Simulation summary

gaseous MoCpF⁺, quartet, cation of: (cyclopentadienyl)fluoromolybdenum by r2SCAN-D4//ωB97X-D3(BJ) (remark: the doublet is spin-contaminated, so the true gap may differ much) → electronic energy of the doublet relative to the quartet 0.37 eV
gas-phase ion-pair formation e⁻ + SnEtCl2 → SnEtCl⁺ + Cl⁻ + e⁻ by ωB97M-V//ωB97X-D3(BJ) (remark: not checked against measurements) → thermochemical onset at 0 K 7.16 eV
Al<sub>7</sub>InN<sub>8</sub> (space group Cm), In-site Ta, ordered alloy by DD-RSH-CAM → d<sub>min</sub>(Ta–N), q = -1 1.93 Å, off-center displacement of Ta (charge state -1) 0.28 Å
Ge-doped monoclinic ZrO<sub>2</sub> (P21/c) with 18.8% of cation sites substituted, zero stress, one Zr<sub>26</sub>Ge<sub>6</sub>O<sub>64</sub> special quasirandom structure (SQS) by DFT-LDA → tr(ε^S)/3 (static, relative) 20.4, ε<sub>min</sub>^S (static, smallest principal value) 16.9, middle eigenvalue of the static dielectric tensor at fixed strain 20.0, largest principal static dielectric constant at fixed strain 24.3
short-circuited NbN(111)/HfO<sub>2</sub>(001)/NbN(111) capacitor with a polar Pca2_1 film and N-terminated electrodes, 8 cation layers thick, NbN (NaCl structure) strained to the film's in-plane lattice, single-domain state, abrupt interfaces, polarization zero at cubic fluorite by RPBE on r2SCAN+rVV10 geometries (remark: the same calculation in HSE06 missed its lab check; an electrode reconstructed) → electron SBH at the interface on the tail side of the polarization vector 2.88 eV, Φ<sub>n</sub> (P pointing toward the interface) 3.83 eV, Schottky barrier for holes Φ<sub>Bp</sub> (P away from the contact) 1.79 eV, hole barrier height for polarization directed toward the interface 0.84 eV
methyl-terminated amorphous SiO<sub>2</sub> with residual OH (2.8 Si-CH<sub>3</sub> and 1.4 OH per nm²), a model of SiOCH, reaction O-H* + GeCl4 → O-GeCl3* + HCl, in-plane cell area 1.45 nm² by ωB97M-V//r2SCAN+rVV10 with a CCSD(T) cluster correction (remark: not checked against measurements; one patch of a glass that a learned potential made; the slab may have a lower form) → reaction energy with the products still adsorbed, referenced to the separated reactants -0.37 eV, reaction energy from the separated reactants to the separated products -0.09 eV, energy cost of desorbing the volatile by-product 0.29 eV
clean Mo(110) surface, reaction AlMe2(OiPr) → AlMe2* + OiPr* (AlMe2(OiPr) = isopropoxodimethylaluminium), 1.12 nm² slab cell, gas phase at 10 Pa by transition-state theory on optB88-vdW//r2SCAN+rVV10 (remark: r2SCAN+rVV10 missed its lab check on sticking probabilities; a lower path may exist; other bonds change too; with estimated vibrations) → log10 of the first-order rate constant for reaction of the adsorbed species, in s⁻¹, at 250 °C 7.6
amorphous indium gallium zinc oxide with an atomic ratio of In:Ga:Zn = 4:2:3, O atom (bonded to 2 In and 1 Ga; 3.35 Å from the defect) at an O vacancy (charge +2; the missing O was bonded to 4 In; nearest metals In at 2.3 Å, In at 2.3 Å, In at 2.6 Å, In at 2.6 Å and In at 3.3 Å) by LAK on r2SCAN geometries (remark: such values missed their lab check; a learned potential made the glass) → oxygen-17 quadrupolar coupling C_Q 4.33 MHz
amorphous In-Zn oxide (In:Zn = 1:1), In atom (bonded to 6 O at 2.11 to 2.26 Å), defect-free, quenched sample 2 by HSE06 on r2SCAN geometries (remark: such values missed their lab check, which had only other elements; a learned potential made the glass) → quadrupole coupling constant C_Q of ¹¹⁵In -146 MHz
wurtzite-structure GaN containing 16.7 at.% zinc and 8.33 at.% tantalum relative to total cations, fully relaxed, one Ga<sub>36</sub>Zn<sub>8</sub>Ta<sub>4</sub>N<sub>48</sub> SQS, lowest unconstrained polarization switching pathway found for 48 f.u. by HSE06 on r2SCAN+rVV10 geometries → calculated band gap (at the transition state) 2.62 eV
β-N<sub>4</sub>Si<sub>3</sub>, Si-site Sb, total magnetic moment 0 μB for q = +1 and 1 μB for q = 0 by HSE06 hybrid DFT (remark: one charge is never the lowest (negative U); such barriers missed their lab check, and real ones can be far lower) → Marcus barrier for conduction-band electron capture by the +1 charge state 0.25 eV, ΔE<sub>b</sub> for hole capture, q = 0 (classical, from potential energy curves along the configuration coordinate) 1.16 eV, hole capture barrier from Marcus theory (initial charge state 0) 0.94 eV
Sc,Cl-codoped polar orthorhombic ZrO<sub>2</sub> (Pca2₁) with Sc on 3.12% of cation sites and Cl on 1.56% of anion sites, zero stress, one Zr<sub>31</sub>ScO<sub>63</sub>Cl special quasirandom structure (SQS) by r2SCAN+rVV10 → effective coordination number of Sc 6.1, mean interatomic distance from Sc to its bonded neighbors 2.138 Å, effective coordination number of Zr 6.7, mean interatomic distance from Zr to its bonded neighbors 2.149 Å, effective coordination number of O 3.4, mean interatomic distance from O to its bonded neighbors 2.146 Å